Simulation summary

Within r2SCAN with spin-orbit coupling, orthorhombic GeSn₅ (Ccce) is found to have a VBM spin splitting (r2SCAN) of 0.000 meV, a r2SCAN k-linear spin-splitting coefficient at the VBM of 0.00 eV Å, a Rashba-like share of the spin pattern at the top of the valence band (r2SCAN meta-GGA) of 0.00 %, a r²SCAN spin-splitting energy ΔE at the CBM of 0.000 meV and a linear spin-splitting coefficient at the conduction band minimum (r2SCAN) of 0.00 eV Å.

Within r2SCAN with spin-orbit coupling, PbPoS3 (R3c) is found to have a VBM spin splitting (r2SCAN) of 272 meV, a r2SCAN k-linear spin-splitting coefficient at the VBM of 3.06 eV Å, a Rashba-like share of the spin pattern at the top of the valence band (r2SCAN meta-GGA) of 100 %, a fraction of the valence-band-edge spin texture along a single axis (r2SCAN) of 50 % and a r2SCAN overall share of valence-band-edge spins along a single axis of 50 %.

Within r2SCAN with spin-orbit coupling, tetragonal BeCdTe₂ (P4̄m2) is found to have a VBM spin splitting (r2SCAN) of 0.000 meV, a r2SCAN k-linear spin-splitting coefficient at the VBM of 0.07 eV Å, a Rashba-like share of the spin pattern at the top of the valence band (r2SCAN meta-GGA) of 0.00 %, a r²SCAN spin-splitting energy ΔE at the CBM of 0.000 meV and a linear spin-splitting coefficient at the conduction band minimum (r2SCAN) of 0.18 eV Å.